DFT results

r2SCAN gives monoclinic CoCu4Ge2S7 (space group C2, monoclinic) an EFG tensor eigenvalue V_zz for Co of 3.99 ×10²¹ V/m², an EFG asymmetry parameter η at the Co site of 0.01, a magnitude of the Co quadrupole coupling constant of 40.5 MHz, a frequency of the uppermost Co NQR line of 8.68 MHz, an EFG tensor eigenvalue V_zz for Ge of 5.73 ×10²¹ V/m² and an EFG asymmetry parameter η at the Ge site of 0.51.
r2SCAN predicts that Ta2GeC (space group P63/mmc) has an EFG tensor eigenvalue V_zz for Ta of -0.66 ×10²¹ V/m², an EFG asymmetry parameter η at the Ta site of 0.00, a magnitude of the Ta quadrupole coupling constant of 51.0 MHz, a frequency of the uppermost Ta NQR line of 10.9 MHz, an EFG tensor eigenvalue V_zz for Ge of -10.9 ×10²¹ V/m² and an EFG asymmetry parameter η at the Ge site of 0.00.